{"formula": "amorphous InGaZnO4 with a low mass density of 5.53 g cm⁻³", "case": "O atom (neighbours Ga at 1.84 Å (which has 3 O), Zn at 1.94 Å (4 O), Zn at 1.95 Å (4 O), Zn at 2.36 Å (5 O); 3.33 Å from the defect) at an O vacancy (charge 0; the missing O was bonded to 2 Ga and 3 Zn; nearest metals Zn at 1.7 Å, Ga at 1.7 Å, Ga at 2.3 Å, Zn at 2.4 Å and Zn at 2.5 Å), convolved with a 1 eV broadening function, energies calibrated on the observed peak of ZnO", "xc": "r2SCAN with half a core hole", "remark": "not checked against measurements; a learned potential made the glass", "O K-edge XANES peak height (absolute cross section, peak 1 of 3) [Mb]": 1.20, "cross section at the 2nd of 3 maxima in the O K-edge NEXAFS [Mb]": 0.96, "O K-edge XANES peak cross-section (peak 3 of 3) [Mb]": 0.49}
{"formula": "a-In–Ga–Zn–O with cation ratio In:Ga:Zn = 5:1:3", "case": "O atom (neighbours In at 2.13 Å (which has 6 O), In at 2.25 Å (5 O), In at 2.28 Å (6 O), In at 2.30 Å (6 O)), quenched structure 2, no defects, broadening of 1 eV, energy axis shifted so the ZnO peak matches experiment", "xc": "LAK with a full core hole on r2SCAN geometries", "remark": "not checked against measurements; a learned potential made the glass", "O K-edge XANES peak height (absolute cross section, peak 1 of 4) [Mb]": 1.02, "cross section at the 2nd of 4 maxima in the O K-edge NEXAFS [Mb]": 0.79, "O K-edge XANES peak cross-section (peak 3 of 4) [Mb]": 0.74, "O K-edge XAS intensity at the top of peak 4 of 4 (as a cross section) [Mb]": 0.45}